Calculated properties

DFT-PBEsol predicts that Be2ZnF6 [#21] (remark: doubtful: the cell and its end members may not have kept one structure) has an energy of mixing from BeF2 and ZnF2 in the P6222 structure of -0.331 meV/atom.